Calculations on a Ga atom (with a share of the trapped electrons; neighbours O at 1.81, 1.91 and 1.95 Å; nearest metal In at 2.57 Å; 3.46 Å from the defect) at interstitial H (charge -1; as a hydroxyl; nearest metals Ga at 2.3 Å, Zn at 2.5 Å, Zn at 2.8 Å, Ga at 2.9 Å and In at 2.9 Å) in amorphous InGaZnO_x (In/Ga/Zn molar ratio 2/3/1) with LAK ΔSCF on r²SCAN geometries (remark: not checked against measurements; a learned potential made the glass; it may ionize in a larger cell; metals trap two of the electrons, and in HSE06 such forms are almost never as stable as charge +1; without the cell's charged background, about 0.2 eV higher per unit of positive charge) yield a core-level Ga 2p binding-energy shift (relative to its element's mean in the defect-free film) of -1.03 eV.
Calculations on a Ga atom (with a share of the trapped electrons; neighbours O at 1.85, 1.97 and 2.00 Å; nearest metal Zn at 2.40 Å; 1.68 Å from the defect) at an O vacancy (charge 0; the missing O was bonded to 2 Ga and 1 Zn; nearest metals Zn at 1.4 Å, Ga at 1.7 Å, Ga at 3.0 Å, Ga at 3.1 Å and Ga at 3.4 Å) in amorphous Ga-Zn oxide (Ga:Zn = 1:1) with HSE06 ΔSCF on r²SCAN geometries (remark: not checked against measurements; a learned potential made the glass) yield a core-level Ga 2p binding-energy shift (relative to its element's mean in the defect-free film) of -0.84 eV.
With HSE06 ΔSCF, we obtain for a Ga atom (bonded to 3 N at 1.96 to 2.00 Å; 1.9 Å from the defect's centre; 0.9 Å into the Al0.25Ga0.75N from the interface at the N face (000-1) of GaN) at an N vacancy (charge 0; spin moment 1 μB; 1.6 Å into the Al0.25Ga0.75N from the interface at the N face (000-1) of GaN) in a stack of pseudomorphic Al0.25Ga0.75N on GaN(0001) (remark: atoms' shifts narrowly missed their lab check; one small model of the interface; the alloy is an ordered stand-in; the mean of any spin-split line; includes this model's interface dipole) a core-level Ga 2p binding-energy shift (relative to the mean line inside the GaN without the defect) of -0.28 eV.
Calculations on the nearest metal to an H on metal at an O vacancy holding two H (charge +2) in amorphous In-Ga-O with In:Ga = 1:1 with LAK ΔSCF on r²SCAN geometries (remark: not checked against measurements; a learned potential made the glass; without the cell's charged background, about 0.2 eV higher per unit of positive charge; some sites aren't minima in HSE06) yield a core-level Ga 2p binding-energy shift (relative to its element's mean in the defect-free film, mean over 7 sites where that is Ga) of 0.33 eV, a core-level Ga 2p binding-energy shift (relative to its element's mean in the defect-free film, lowest of 7 sites where that is Ga) of 0.11 eV and a core-level Ga 2p binding-energy shift (relative to its element's mean in the defect-free film, highest of 7 sites where that is Ga) of 0.77 eV.
Calculations on a Ga atom (neighbours O at 1.75, 1.78 and 1.80 Å; nearest metal Zn at 3.12 Å; 2.46 Å from the defect) at an O vacancy (charge +2; the missing O was bonded to 1 Ga and 2 Zn; nearest metals Zn at 2.1 Å, Zn at 2.1 Å, Ga at 2.5 Å, Zn at 2.9 Å and Zn at 3.3 Å) in amorphous Ga-Zn-O with Ga:Zn = 1:2 with LAK ΔSCF on r²SCAN geometries (remark: not checked against measurements; a learned potential made the glass; includes a lasting rearrangement of the glass; without the cell's charged background, about 0.2 eV higher per unit of positive charge) yield a core-level Ga 2p binding-energy shift (relative to its element's mean in the defect-free film) of 0.90 eV.
Calculations on a Ga atom (neighbours O at 1.81, 1.84, 1.85 and 1.85 Å; nearest metal In at 3.07 Å; 2.44 Å from the defect) at interstitial H (charge +1; as a hydroxyl; nearest metals Ga at 2.4 Å, In at 2.8 Å, Ga at 2.8 Å, In at 3.0 Å and Ga at 3.1 Å) in amorphous In-Ga-O with In:Ga = 1:2 with HSE06 ΔSCF on r²SCAN geometries (remark: not checked against measurements; a learned potential made the glass; without the cell's charged background, about 0.2 eV higher per unit of positive charge) yield a core-level Ga 2p binding-energy shift (relative to its element's mean in the defect-free film) of 0.13 eV.
With r²SCAN ΔSCF on HSE06 geometries, we obtain for a Ga atom (bonded to 1 O at 1.91 Å and 3 N at 1.93 to 1.94 Å; bonded to the added O; 1.7 Å into the GaN from the interface at the N face (000-1) of GaN) at an N dangling bond (backed by three Ga) with O in place of the N (charge 0; 1.2 Å into the GaN from the interface at the N face (000-1) of GaN) in a stack of Al2O3 on GaN(0001) (remark: atoms' shifts narrowly missed their lab check; one small model of the interface; the glass has partly ordered) a core-level Ga 2p binding-energy shift (relative to the same atom without the defect) of 0.19 eV.
With HSE06 ΔSCF on r²SCAN geometries, we obtain for a metal with a share of the trapped electrons at an O vacancy holding one H (charge -1; with two electrons trapped on metals) in amorphous In-Ga-Zn oxide (In:Ga:Zn = 10:1:1) (remark: not checked against measurements; a learned potential made the glass; without the cell's charged background, about 0.2 eV higher per unit of positive charge; most sites may ionize in a larger cell; some sites aren't minima in HSE06; some sites include a lasting rearrangement of the glass; most sites are probably less stable than at charge +1) a core-level Ga 2p binding-energy shift (relative to its element's mean in the defect-free film, mean over 7 sites where that is Ga) of -0.41 eV, a core-level Ga 2p binding-energy shift (relative to its element's mean in the defect-free film, lowest of 7 sites where that is Ga) of -0.71 eV, a core-level Ga 2p binding-energy shift (relative to its element's mean in the defect-free film, highest of 7 sites where that is Ga) of 0.07 eV, a core-level In 3d binding-energy shift (relative to its element's mean in the defect-free film, mean over 33 sites where that is In) of -0.38 eV, a core-level In 3d binding-energy shift (relative to its element's mean in the defect-free film, lowest of 33 sites where that is In) of -1.24 eV and a core-level In 3d binding-energy shift (relative to its element's mean in the defect-free film, highest of 33 sites where that is In) of 0.08 eV.
With PBEsol ΔSCF on HSE06 geometries, we obtain for a Ga atom (bonded to 1 H at 1.80 Å and 4 N at 1.98 to 2.03 Å; bonded to the added H; 4.0 Å into the GaN from the interface at the N face (000-1) of GaN) at interstitial H (charge -1; 4.7 Å into the GaN from the interface at the N face (000-1) of GaN) in a stack of Si3N4/GaN stack with interfaces on the polar GaN faces (remark: atoms' shifts narrowly missed their lab check; one small model of the interface) a core-level Ga 2p binding-energy shift (relative to the same atom without the defect) of -0.69 eV, an initial-state part of the Ga 2p shift (relative to the same atom without the defect) of -0.67 eV and a final-state (screening) part of the Ga 2p shift (relative to the same atom without the defect) of -0.02 eV.
With PBEsol ΔSCF on r²SCAN geometries, we obtain for Ag_Ga in gallium arsenide (charge -2, atom: Ga with 4 As at 2.40 to 2.47 Å, 4.0 Å from the defect) (remark: such values missed their lab check, which had only other elements; one k-point can split like atoms by about 0.3 eV) a core-level Ga 2p binding-energy shift (relative to the perfect crystal) of -0.53 eV.
Calculations on Ga on Al's site next to Ga on Al's site in wurtzite AlN (P63mc) (charge 0, atom: Ga with 4 N at 1.94 to 1.95 Å, part of the defect) with r²SCAN ΔSCF (remark: such values missed their lab check, which had only other elements) yield a core-level Ga 2p binding-energy shift (relative to Ga on Al's site at charge 0) of -0.04 eV, an initial-state part of the Ga 2p shift (relative to Ga on Al's site at charge 0) of -0.04 eV and a final-state (screening) part of the Ga 2p shift (relative to Ga on Al's site at charge 0) of 0.00 eV.
With HSE06 ΔSCF on r²SCAN geometries, we obtain for a Ga atom (with a share of the trapped electrons; neighbours O at 1.89, 1.94 and 1.95 Å; nearest metal In at 2.62 Å; 2.57 Å from the defect) at interstitial H (charge -1; as a hydroxyl; nearest metals In at 2.5 Å, Ga at 2.6 Å, Ga at 2.6 Å, In at 3.0 Å and Ga at 3.2 Å) in amorphous In-Ga-O with In:Ga = 1:5 (remark: not checked against measurements; a learned potential made the glass; metals trap two of the electrons, and in HSE06 such forms are almost never as stable as charge +1; without the cell's charged background, about 0.2 eV higher per unit of positive charge) a core-level Ga 2p binding-energy shift (relative to its element's mean in the defect-free film) of -0.42 eV.